crystal  case  theory  remark  quadrupole coupling C_Q of ¹⁷O [MHz]  field-gradient asymmetry η
amorphous InGaZnO4 of low density (5.53 g/cm³)  O atom (of a hydroxyl; neighbours Zn at 1.94 Å (which has 4 O), Zn at 2.12 Å (4 O), In at 2.32 Å (5 O); H at 0.995 Å; 0.99 Å from the defect) at interstitial H (charge -1; as a hydroxyl; nearest metals Zn at 2.3 Å, Zn at 2.4 Å, Ga at 3.0 Å, In at 3.0 Å and Zn at 3.0 Å)  HSE06 on r2SCAN geometries  such values missed their lab check; a learned potential made the glass; metals trap two of the electrons, and in HSE06 such forms are almost never as stable as charge +1; includes a lasting rearrangement of the glass; the sign means little, as η is near 1  -4.74  0.94